{"formula": "Y(0001)/monolayer ZrSe2 contact", "xc": "r²SCAN+rVV10 with HSE06 band edges", "remark": "this method failed a lab check: a barrier's change between two contacts, against spectra", "Schottky barrier height for electrons [eV]": 0.252, "Schottky barrier height for holes [eV]": 0.791}
{"formula": "Nb3Ir deposited on Ga2AsSb(110)", "xc": "r²SCAN with HSE06 band edges", "remark": "this method failed its lab check", "Schottky barrier height for electrons [eV]": 0.10, "Schottky barrier height for holes [eV]": 0.31}
{"formula": "tetragonal Hf3Ge2(110)/tetragonal MgAs4(101)", "xc": "r²SCAN+rVV10 with HSE06 band edges", "remark": "this method failed a lab check: a barrier's change between two metals on one substrate", "Schottky barrier height for electrons [eV]": 0.58, "Schottky barrier height for holes [eV]": 0.83}
{"formula": "W deposited on 6H-SiC(0001)", "xc": "r2SCAN meta-GGA", "interface energy [J m⁻²]": 2.48}
{"formula": "YIr deposited on In2AsP(001)", "xc": "r²SCAN with HSE06 band edges", "remark": "this method failed its lab check", "Schottky barrier height for electrons [eV]": -0.43, "Schottky barrier height for holes [eV]": 1.18}
{"formula": "Au(111) on N-terminated Ta2N(11−21)", "xc": "r²SCAN+rVV10", "ideal work of separation (W_sep) [J m⁻²]": 1.58, "metal–substrate work of adhesion W_a (not exceeding 2σ_metal) [J m⁻²]": 1.58, "equilibrium interface separation d_eq [Å]": 1.91}
{"formula": "V(110) on ZrO2(110) (polar orthorhombic hafnia structure)", "xc": "r²SCAN+rVV10 with HSE06 band edges", "Schottky barrier height for electrons [eV]": 1.14}
{"formula": "La3Ru on a-HfO2", "xc": "r2SCAN meta-GGA", "remark": "a learned potential made the glass; this method failed a lab check: effective work function on HfO₂", "effective gate work function φ_m,eff [eV]": 3.253}